Ta6NiZn intermetallic (Pm-3, no. 200), Cd_Zn, 1 of 4 replaced by optB88-vdW (remark: doubtful: it includes the strain energy of another functional's geometry) => substitution energy E_sub 1.02 eV
iridium dioxide (P4_2/mnm, no. 136), Fe_Ir, 1 of 8 replaced by DFT (PBE) => electron spin polarization in an energy window around E_F -2.15 %
Ta2NbC3 (tantalum niobium carbide) (Immm, no. 71) by DFT (PBEsol) => volume per atom 11.0 Å³/atom
MgCu2SnTe4 (magnesium copper tin telluride) (I-4, no. 82), v_Cu⁰ (site 2 of 2), 32 atoms per supercell, pure elements as reference by MACE-MPA-0+D3(BJ) (machine-learned potential) => formation enthalpy 0.28 eV
GeBiSbTe4 (R3m, no. 160), isolated sheet, layer count 2 by DFT (PBEsol) (remark: doubtful) => IP 4.78 eV
Ta2Se (tantalum selenide) (P4/nmm, no. 129), (100) face, 6.7 Å thick layer by RPBE => electronic DOS in a window of about ±0.2 eV centered on the Fermi energy 0.836 states/eV per atom
MnP-type palladium monosilicide, v_Pd⁰, 32-site supercell, μ_Pd at the Pd-rich limit by DFT (PBEsol) (remark: doubtful: it includes the strain energy of another functional's geometry) => formation enthalpy 2.35 eV
ordered W0.5Mo0.5Se0.5Te1.5 (Pm, no. 6), isolated sheet, 1-layer-thick film by DFT-LDA (remark: doubtful: it includes the strain energy of another functional's geometry) => formation energy per atom -0.25 eV/atom
MnFeCoNi (Pmm2) by DFT-LDA => electronic DOS in a window of about ±0.2 eV centered on the Fermi energy 1.191 states/eV per atom, mean Fermi velocity ⟨v_F⟩ 2.278 10⁵ m/s, electron spin polarization in an energy window around E_F 32.33 %, largest atomic spin magnetic moment 2.345 μB
HfTaNbC3 (P3m1), (11-20) surface, 8.0 Å film by DFT (PBEsol) => surface energy γ 3.64 J m-2
Pb5S4Se (I4/mmm), (100) surface, 4.2 Å film by vdW-DF-C09 (remark: doubtful: it includes the strain energy of another functional's geometry) => surface energy γ 0.46 J m-2
IrPdSi2 (iridium palladium silicide) (Pmm2, no. 25) by DFT (PBEsol) => electronic DOS in a window of about ±0.4 eV centered on the Fermi energy 0.303 states/eV per atom
CaMgS2 (calcium magnesium sulfide) (R-3m, no. 166) by HSE06@PBE => calculated max. energy gap near E_F 3.894 eV, calculated electronic gap between occupied and empty levels 3.894 eV
Fe2Co3Ni3 intermetallic (P-4m2, no. 115) by SevenNet-l3i5 (machine-learned potential) => arithmetic mean of the Voigt and Reuss shear moduli 88.48 GPa, isotropic Young's modulus in the Voigt–Reuss–Hill (VRH) scheme 228.4 GPa, C11 241.0 GPa, C12 157.0 GPa, C13 151.8 GPa, C33 233.2 GPa
ordered GaP0.5As0.25Sb0.25 (R3m, no. 160) by DFT (PBEsol) => C11 91.67 GPa, C12 80.30 GPa, C13 33.34 GPa, C33 143.3 GPa, C44 36.99 GPa
TaWMo intermetallic (Fmm2, no. 42), (100) face, 4.8 Å thick layer by DFT (r2SCAN) (remark: doubtful: it includes the strain energy of another functional's geometry) => surface energy γ 3.72 J m-2